First-principles data

hcp cadmium metal, under an applied pressure of 6 GPa by PBEsol+D3(BJ) → density of states within about 0.2 eV of the Fermi level 0.181 states/eV per atom, mean Fermi velocity 14.93 10⁵ m/s
Al2NAs (space group R3m, rhombohedral), using the Al2NP cell parameters by DFT (PBE) → density of states within about 0.2 eV of the Fermi level 0.163 states/eV per atom, mean Fermi velocity 4.642 10⁵ m/s
niobium disulphide (NbS2), sheet, biaxial in-plane strain ε = -3% by DFT (PBEsol) → density of states within about 0.2 eV of the Fermi level 0.618 states/eV per atom, energy relative to the unstrained cell 23.63 meV/atom, mean in-plane stress, positive in tension -3.826 N/m
NiAl7 (space group C2/m, monoclinic) by DFT (PBE) (remark: doubtful: the k-mesh, or the interpolation on it, may be too coarse) → density of states within about 0.2 eV of the Fermi level 0.405 states/eV per atom